Within r2SCAN meta-GGA, V2RhAu [P4/mmm] is found to have a sizes of spin moments (with spin-orbit coupling, V) of 1.30 μB.
Within r2SCAN+U, Li<sub>2</sub>Mn<sub>3</sub>SbO<sub>8</sub> [C2/m] is found to have a sizes of spin moments (with spin-orbit coupling, Mn) of 3.36 μB and a net spin moment (with spin-orbit coupling) of 4.00 μB per formula unit.
UV<sub>2</sub>Al<sub>20</sub> [Fd-3m] was studied in r2SCAN meta-GGA, where its sizes of spin moments (with spin-orbit coupling, U) equals 2.02 μB.
FePaGe<sub>2</sub>O<sub>8</sub> [I-4m2] was studied in r2SCAN+U, where its sizes of spin moments (with spin-orbit coupling, Fe) equals 4.13 μB.
Li<sub>6</sub>OsN<sub>4</sub> [P4<sub>2</sub>/nmc] was studied in r2SCAN meta-GGA, where its sizes of spin moments (with spin-orbit coupling, Os) equals 0.61 μB.
Within r2SCAN+U, TlSn2VF8 [P-1] is found to have a sizes of spin moments (with spin-orbit coupling, V) of 1.54 μB and a net spin moment (with spin-orbit coupling) of 2.00 μB per formula unit.
CoPt2 [Cmcm] was studied in r2SCAN meta-GGA, where its sizes of spin moments (with spin-orbit coupling, Co) equals 2.25 μB, its sizes of spin moments (with spin-orbit coupling, Pt) equals 0.35 μB and its net spin moment (with spin-orbit coupling) equals 2.80 μB per formula unit.
Within r2SCAN+U, GdCrTeO<sub>6</sub> [P-31c] is found to have a sizes of spin moments (with spin-orbit coupling, Gd) of 6.84 μB and a sizes of spin moments (with spin-orbit coupling, Cr) of 2.42 μB.
Within r2SCAN+U, double perovskite Mn<sub>2</sub>FeReO<sub>6</sub> is found to have a sizes of spin moments (with spin-orbit coupling, Mn) of 4.14 μB, a sizes of spin moments (with spin-orbit coupling, Fe) of 3.43 μB and a sizes of spin moments (with spin-orbit coupling, Re) of 0.43 μB.
AuCrSe<sub>2</sub> [R-3m] was studied in r2SCAN meta-GGA, where its sizes of spin moments (with spin-orbit coupling, Cr) equals 2.89 μB.
PuBrF [P4/nmm] was studied in r2SCAN meta-GGA, where its sizes of spin moments (with spin-orbit coupling, Pu) equals 5.03 μB.
Ti<sub>3</sub>CoPt<sub>2</sub> [P4/mmm] was studied in r2SCAN meta-GGA, where its sizes of spin moments (with spin-orbit coupling, Co) equals 1.45 μB and its net spin moment (with spin-orbit coupling) equals 1.88 μB per formula unit.
Within r2SCAN+U, Cr<sub>3</sub>W(PO<sub>4</sub>)<sub>6</sub> [P1] is found to have a sizes of spin moments (with spin-orbit coupling, Cr) of 1.77 μB and a net spin moment (with spin-orbit coupling) of 6.00 μB per formula unit.
Within r2SCAN meta-GGA, HfMnRuPt [F-43m] is found to have a sizes of spin moments (with spin-orbit coupling, Mn) of 4.09 μB, a sizes of spin moments (with spin-orbit coupling, Ru) of 0.57 μB, a sizes of spin moments (with spin-orbit coupling, Pt) of 0.24 μB and a net spin moment (with spin-orbit coupling) of 4.92 μB per formula unit.
Within r2SCAN meta-GGA, Ni5IrGe2 [Pbam] is found to have a sizes of spin moments (with spin-orbit coupling, Ni) of 0.26 μB and a net spin moment (with spin-orbit coupling) of 1.18 μB per formula unit.
Within r2SCAN meta-GGA, PbPu(AsO<sub>4</sub>)<sub>2</sub> [C2/m] is found to have a sizes of spin moments (with spin-orbit coupling, Pu) of 3.34 μB and a net spin moment (with spin-orbit coupling) of 3.84 μB per formula unit.
Within r2SCAN meta-GGA, Ba<sub>3</sub>MgPu<sub>2</sub>O<sub>9</sub> [P-3m1] is found to have a sizes of spin moments (with spin-orbit coupling, Pu) of 2.56 μB.
Within r2SCAN+U, Ac<sub>2</sub>FePuO<sub>8</sub> [P-1] is found to have a sizes of spin moments (with spin-orbit coupling, Fe) of 2.56 μB, a sizes of spin moments (with spin-orbit coupling, Pu) of 0.94 μB and a net spin moment (with spin-orbit coupling) of 3.93 μB per formula unit.
Within r2SCAN+rVV10, Ba<sub>2</sub>SrSnN [P4/mmm] is found to have a sizes of spin moments (with spin-orbit coupling, Sn) of 0.20 μB, a sizes of spin moments (with spin-orbit coupling, N) of 0.30 μB and a net spin moment (with spin-orbit coupling) of 0.72 μB per formula unit.
Within r2SCAN+U, Gd<sub>3</sub>UO<sub>7</sub> [P-1] is found to have a sizes of spin moments (with spin-orbit coupling, Gd) of 6.82 μB, a sizes of spin moments (with spin-orbit coupling, U) of 0.79 μB and a net spin moment (with spin-orbit coupling) of 7.90 μB per formula unit.
TlPu<sub>2</sub>I<sub>6</sub> [P-31m] was studied in r2SCAN+rVV10, where its sizes of spin moments (with spin-orbit coupling, Pu) equals 5.13 μB and its net spin moment (with spin-orbit coupling) equals 10.73 μB per formula unit.
Within r2SCAN+U, BaCr<sub>4</sub>Sb<sub>2</sub>O<sub>12</sub> [I4/m] is found to have a sizes of spin moments (with spin-orbit coupling, Cr) of 2.39 μB.
Within r2SCAN meta-GGA, Mg2InOsO6 [R3] is found to have a sizes of spin moments (with spin-orbit coupling, Os) of 1.34 μB.
LiPbPuO<sub>5</sub> [C2/c] was studied in r2SCAN meta-GGA, where its sizes of spin moments (with spin-orbit coupling, Pu) equals 0.98 μB.